Compound & Symmetry & Case & Method & Remark & Highest phonon wavenumber at q = 0 (without LO–TO splitting) [cm^-1] \\
\hline
Mg6S2Se3Te & P3m1 & - & PET-OMAD-S+D3(BJ) (machine-learned potential) & without LO-TO splitting & 378 \\
Hf$_2$SSe$_3$ & - & two-dimensional (2D) nanosheet, +1.5% in-plane biaxial strain & DFT (PBE) & without LO-TO splitting & 280 \\
GeCr$_2$SiS$_6$ & R3 & - & rVV10 & not the ground state; without LO-TO splitting & 488 \\
BaGeF$_6$ & R$\bar{3}$m & +0.8% equibiaxial strain in (0001) & WC & without LO-TO splitting & 574 \\
InGaO$_3$ & R3c & - & r2SCAN meta-GGA & without LO-TO splitting & 657 \\
CaLa$_2$S$_4$ & I$\bar{4}$2d & - & r2SCAN meta-GGA & without LO-TO splitting & 291 \\
Co2Ni5 & Immm & - & PET-OMat-S (machine-learned potential) & without LO-TO splitting & 277 \\
PbSi$_7$C$_8$ & P3m1 & pressure: 20 GPa & r2SCAN meta-GGA & without LO-TO splitting & 1047 \\
In$_2$PAs & P$\bar{4}$m2 & +6.75% shear, axes [001] and [100] & DFT (PBE) & without LO-TO splitting & 293 \\
Y$_2$Pt$_2$PSb & R3m & - & DFT (PBE) & without LO-TO splitting & 211 \\
ScGaN2 & P4/mmm & - & MACE-MPA-0 (machine-learned potential) & without LO-TO splitting & 462 \\
WMo$_3$S$_8$ & Pmm2 & - & GFN1-xTB (tight binding) & doubtful: it relaxed to a cell whose proportions differ from the given one's by over 8%; without LO-TO splitting & 428 \\
CdI2-type SnSe$_2$ & - & +1.2% equibiaxial strain in (0001) & PBE+D3(BJ) & without LO-TO splitting & 235 \\
WNi & R$\bar{3}$m & - & SevenNet-l3i5 (machine-learned potential) & without LO-TO splitting & 252 \\
Ba$_2$SrHf$_3$O$_9$ & P$\bar{3}$m1 & - & SevenNet-l3i5 (machine-learned potential) & without LO-TO splitting & 790 \\
MoS2 & - & sheet & DFT (PBEsol) & without LO-TO splitting & 472 \\